Computed values

TlSb2I3 (#12) by r²SCAN+rVV10 => total magnetic moment per atom 0.0 Bohr magnetons per atom
Zn2TaLi3As4 (#121) by HSEsol => total magnetic moment per atom 0.0 Bohr magnetons per atom
potassium thioantimonite (K3SbS3) (#198) by r²SCAN+rVV10 => total magnetic moment per atom 0.0 Bohr magnetons per atom
SrCu2O4 (Cmmm) by HSE => total magnetic moment per atom 0.0 Bohr magnetons per atom
RhO2 (I4/m) by r²SCAN+rVV10 (remark: the magnetic order is undecided) => total magnetic moment per atom 0.0 Bohr magnetons per atom
BSb3N (#147) by r²SCAN => total magnetic moment per atom 0.0 Bohr magnetons per atom
AuIrBa3Ra3 (#146) by r²SCAN => total magnetic moment per atom 0.0 Bohr magnetons per atom
Mn9Pm7O28 (#8) by r²SCAN+U (remark: 4f moments left out) => total magnetic moment per atom 0.6 Bohr magnetons per atom
germanium disulfide (GeS2) (#137) by r²SCAN+rVV10 => total magnetic moment per atom 0.0 Bohr magnetons per atom
InBiS2 (#122) by r²SCAN+rVV10 => total magnetic moment per atom 0.0 Bohr magnetons per atom
Rh2LaNaO6 (#31) by r²SCAN => total magnetic moment per atom 0.2 Bohr magnetons per atom
Ga5ZnTa2 (#115) by r²SCAN => total magnetic moment per atom 0.0 Bohr magnetons per atom
Mg2HgTe3 (Fdd2) by r²SCAN => total magnetic moment per atom 0.0 Bohr magnetons per atom
Cd4NaO4 (#87) by GGA-PBEsol => total magnetic moment per atom 0.0 Bohr magnetons per atom
Fe8Sn (R-3) by r²SCAN => total magnetic moment per atom 2.3 Bohr magnetons per atom
LiSiC (#164) by HSE => total magnetic moment per atom 0.0 Bohr magnetons per atom
Be4Ac3NdO10 (#1) by r²SCAN (remark: 4f moments left out) => total magnetic moment per atom 0.0 Bohr magnetons per atom
LiGaGe2Si5As2 (Cm) by r²SCAN+rVV10 => total magnetic moment per atom 0.0 Bohr magnetons per atom
La2AsCl2 (R-3m) by vdW-DF3-opt2 => total magnetic moment per atom 0.0 Bohr magnetons per atom
W7N (#139) by r²SCAN => total magnetic moment per atom 0.0 Bohr magnetons per atom
lead palladium oxide (PbPdO2) (#74) by r²SCAN => total magnetic moment per atom 0.0 Bohr magnetons per atom
ScSbSe3 (I4/m) by r²SCAN+rVV10 => total magnetic moment per atom 0.0 Bohr magnetons per atom
ZnCd4Ge2Te7 (#156) by r²SCAN => total magnetic moment per atom 0.0 Bohr magnetons per atom
Be3SiO5 (#2) by r²SCAN => total magnetic moment per atom 0.0 Bohr magnetons per atom